Simulation summary

Within LAK ΔSCF on r²SCAN geometries, an O atom (neighbours Ga at 1.86 Å (which has 4 O), Ga at 1.92 Å (4 O), In at 2.10 Å (5 O); 2.63 Å from the defect) at an O vacancy holding one H (charge +1; as H on metal; the missing O was bonded to 1 In, 2 Ga and 1 Zn; nearest metals Ga at 1.9 Å, Ga at 2.2 Å, In at 2.3 Å, Zn at 2.5 Å and Ga at 3.0 Å) in low-density a-InGaZnO4 model with ρ = 4.75 g·cm⁻³ (remark: not checked against measurements; a learned potential made the glass; without the cell's charged background, about 0.2 eV higher per unit of positive charge) is found to have a core-level O 1s binding-energy shift (relative to its element's mean in the defect-free film) of 0.55 eV. A hydroxyl's O at interstitial H (charge +1) in amorphous indium-zinc oxide (1:1 In:Zn) was studied in HSE06 ΔSCF on r²SCAN geometries (remark: a learned potential made the glass; without the cell's charged background, about 0.2 eV higher per unit of positive charge; some sites aren't minima in HSE06; most sites include a lasting rearrangement of the glass), where its core-level O 1s binding-energy shift (relative to its element's mean in the defect-free film, mean over the 3 sites where it's bonded to 3 Zn) equals 1.34 eV. An O–W defect pair (O(i)–W(In)) in bixbyite indium(III) oxide (Ia-3) (charge +3, on the In site with 6 O at 2.13 to 2.23 Å, atom: O with 1 O at 1.47 Å, 1 W at 2.02 Å and 1 In at 2.23 Å, part of the defect) was studied in r²SCAN ΔSCF (remark: such values missed their lab check), where its core-level O 1s binding-energy shift (relative to the perfect crystal) equals 3.90 eV, its initial-state part of the O 1s shift (relative to the perfect crystal) equals 3.71 eV and its final-state (screening) part of the O 1s shift (relative to the perfect crystal) equals 0.19 eV. Within r²SCAN ΔSCF, an O atom (neighbours Ga at 1.84 Å (which has 4 O), Ga at 1.86 Å (4 O), In at 2.12 Å (6 O)) in amorphous In-Ga-Zn-O (In:Ga:Zn = 4:2:3) (sample 5, generated by quenching, no defect introduced) (remark: not checked against measurements; a learned potential made the glass) is found to have a core-level O 1s binding-energy shift (relative to its element's mean in the defect-free film) of 0.25 eV. An O atom (neighbours Ga at 1.78 Å (which has 4 O), In at 2.15 Å (6 O), In at 2.15 Å (5 O); 3.81 Å from the defect) at interstitial H (charge -1; as H on metal; nearest metals In at 1.8 Å, In at 1.9 Å, Ga at 3.1 Å, In at 3.2 Å and In at 3.4 Å) in amorphous In-Ga oxide (In:Ga = 3:1) was studied in HSE06 ΔSCF on r²SCAN geometries (remark: not checked against measurements; a learned potential made the glass; usually not the lowest form at this charge; includes a lasting rearrangement of the glass; without the cell's charged background, about 0.2 eV higher per unit of positive charge), where its core-level O 1s binding-energy shift (relative to its element's mean in the defect-free film) equals -0.07 eV. Al on Ge's site next to interstitial H in rutile GeO2 (P42/mnm) (charge 0, atom: O with 1 H at 0.99 Å, 1 Al at 1.99 Å and 2 Ge at 1.99 to 2.03 Å, 1.0 Å from the defect) was studied in r²SCAN ΔSCF (remark: such values missed their lab check), where its core-level O 1s binding-energy shift (relative to the perfect crystal) equals 1.77 eV, its initial-state part of the O 1s shift (relative to the perfect crystal) equals 1.32 eV and its final-state (screening) part of the O 1s shift (relative to the perfect crystal) equals 0.45 eV. Sn on Ga's site in β-Ga2O3 (C2/m) (charge +1, on the Ga site with 6 O at 1.94 to 2.07 Å, atom: O with 2 Ga at 1.86 to 1.98 Å and 1 Sn at 2.03 Å, 2.0 Å from the defect) was studied in r²SCAN ΔSCF (remark: such values missed their lab check), where its core-level O 1s binding-energy shift (relative to the same site in the perfect crystal) equals 0.74 eV, its core-level O 1s binding-energy shift (relative to the mean over O's sites in the perfect crystal) equals 0.51 eV, its initial-state part of the O 1s shift (relative to the same site in the perfect crystal) equals 0.78 eV and its final-state (screening) part of the O 1s shift (relative to the same site in the perfect crystal) equals -0.04 eV. Within PBEsol ΔSCF on HSE06 geometries, an O atom (bonded to 3 Hf at 2.02 to 2.18 Å; 2.5 Å from the defect's centre; 3.2 Å into the monoclinic HfO2 from the interface) at an O vacancy (charge 0; 1.8 Å into the monoclinic HfO2 from the interface) in a stack of interface model of monoclinic HfO2(001) on a-SiO2 (remark: atoms' shifts narrowly missed their lab check; one small model of the interface) is found to have a core-level O 1s binding-energy shift (relative to the same atom without the defect) of 0.10 eV, an initial-state part of the O 1s shift (relative to the same atom without the defect) of 0.17 eV and a final-state (screening) part of the O 1s shift (relative to the same atom without the defect) of -0.07 eV.